Simulation summary

DFT-LDA predicts that the (201) surface of PaNi2OsBe2 (Cmmm) (no spin) has a surface energy of 2.4 J/m^2. r2SCAN meta-GGA predicts that the (101̄1) surface of hexagonal Ti₈Ga₄N (titanium gallium nitride) (P6₃/mmc, no. 194) has a surface energy of 1.7 J/m^2. r2SCAN meta-GGA predicts that the trigonal CuNaSi₃S₇ (112̄0) surface (P3₁, no. 144) has a surface energy of 0.4 J/m^2. r2SCAN meta-GGA gives the (211) surface of tetragonal ZnIn₂SnP₄ (zinc indium tin phosphide) (I4̄2m, no. 121) a surface energy of 0.8 J/m^2. r2SCAN meta-GGA predicts that the (001) surface of tetragonal Ti₄Ga₂N (titanium gallium nitride) (P4/mmm, no. 123) has a surface energy of 2.1 J/m^2. r2SCAN meta-GGA predicts that the (110) surface of tetragonal Ti₃P (titanium phosphide) (P4₂/n, no. 86) has a surface energy of 2.0 J/m^2. r2SCAN meta-GGA predicts that the (110) surface of tetragonal MgPd₂ intermetallic (I4/mmm, no. 139) has a surface energy of 1.3 J/m^2. r2SCAN meta-GGA predicts that the (116) surface of tetragonal ErHf₂Os₃ intermetallic (P4/mmm, no. 123) has a surface energy of 2.7 J/m^2. r2SCAN meta-GGA predicts that the mu-phase Ni₇Ta₆ (0001) surface has a surface energy of 2.4 J/m^2. r2SCAN meta-GGA gives the trigonal Nb₂LuRb₂CsO₈ (0001) surface (P3̄m1, no. 164) a surface energy of 0.4 J/m^2. r2SCAN meta-GGA predicts that the (151) surface of Cr5B6 (Cmmm) has a surface energy of 2.7 J/m^2. r2SCAN meta-GGA predicts that the (001) surface of MgPd11P2 (P4/mmm) has a surface energy of 1.4 J/m^2. GGA-PBEsol predicts that the (211) surface of cubic ErOs intermetallic (Pm3̄m, no. 221) (remark: perhaps lowered by a distortion) has a surface energy of 1.6 J/m^2. GGA-PBEsol gives the (212) surface of tetragonal LaErIr₂ intermetallic (P4/mmm, no. 123) a surface energy of 1.4 J/m^2. r2SCAN meta-GGA gives the (120) surface of tetragonal Zr₃P (zirconium phosphide) (P4₂/n, no. 86) a surface energy of 1.9 J/m^2.